phonons alone in PBEsol, at 300 K predicts that Li5MgIn2 (space group R-3m, No. 166) has an electron MFP at 300 K of 10.6 nm. an optimally tuned hybrid (PBE-based, with a spin-orbit correction) gives PdPS (space group Pbcn, No. 60) a theoretical direct–fundamental bandgap difference (optimally tuned hybrid functional) of 0.15 eV. r2SCAN gives HfTa2C (space group Cmmm, No. 65) a spectral bandwidth of optical hyperbolicity of 0.00 eV, a CIELAB chroma of 2, a CIELAB lightness of 77, an a* (+ red, − green) of -1, a CIE b* of -1 and a lowest principal plasma energy of 3.52 eV. HSE06 predicts that layered perovskite LiLaTiO4 has a theoretical E_gap of 4.0 eV. r2SCAN predicts that KC2O2N5 (space group P21/c, No. 14) has a total (electronic + ionic) dielectric constant of 5. r²SCAN+rVV10 predicts that Na4ZnP2 (space group R-3m, No. 166) has a r2SCAN-BTE κ_l ∥ a at 300 K of 2.77 W/(m K), a r2SCAN lattice thermal conductivity κ_L in the b direction at 300 K from the phonon Boltzmann equation of 2.77 W/(m K), a κ_L,c(300 K) from DFT (r2SCAN) + phonon BTE of 2.19 W/(m K), a phonon mean free path at 50% cumulative lattice thermal conductivity at 300 K (BTE, r2SCAN) of 16.2 nm, a lattice contribution to the thermal conductivity at 300 K (directional average, single isotope per element, r2SCAN + BTE) of 2.59 W/(m K) and a 4-phonon to total scattering rate ratio for heat-carrying modes (phonon BTE, r2SCAN, 300 K) of 9.0 %. r2SCAN gives the La2CuSi(0 0 1) surface (space group Amm2, No. 38) a γ_surf of 0.6 J m-2. r²SCAN+U predicts that Fe2(SO4)3 (space group R-3) has a largest local moment of 4.08 μ_B, a magnetization of 0.00 T and an energy by which FM order is favored over the best competing order of -18 meV per magnetic atom. Experiment gives Fe2(SO4)3 (monoclinic, P21/c) an ordered moment of 4.52 μB (for Fe, neutron diffraction). r²SCAN+rVV10 gives CdC6O2N10H8 (space group Fdd2, No. 43) a formation enthalpy of -0.2 eV/atom. r²SCAN+rVV10 predicts that SnV4O12 (space group C2/c, No. 15) has a bulk modulus K of 78 GPa. r2SCAN gives the (110) surface of In2Ge2O7 (space group C2/m) a γ_surf of 1.1 J m-2. r²SCAN, harmonic gives Fe3InGe2 (space group P6/mmm, No. 191) a r2SCAN-calculated lowest optical vibrational frequency at Γ (minus sign for imaginary modes) of 67 1/cm, a maximum Γ-point phonon frequency ω_max (r²SCAN, no non-analytic term correction) of 303 1/cm, a lowest r2SCAN vibrational frequency among modes that double the unit cell (negative for an imaginary mode) of 55 1/cm, a r2SCAN imaginary soft-mode frequency (most negative value, 0 if none) of 0 1/cm, a maximum phonon wavenumber at the r2SCAN level of 303 1/cm and a mean phonon wavenumber at the r²SCAN level of 183 1/cm.